Computed values

## aluminum nitride (AlN), Zr–vacancy complex (Zr_Al–V_N), charge +1, spin 1/2, about Cs symmetry, nucleus: Al with 4 N at 1.87 to 1.89 Å, 3.18 Å from the atom with the most spin, mean of 2 alike
DD-PBE0 on HSE06 geometries results
remark: the isotropic part lacks core polarization
isotropic ²⁷Al HFCC: 5.94 MHz
²⁷Al dipolar hyperfine coupling b (A∥ = a_iso + 2b): 0.65 MHz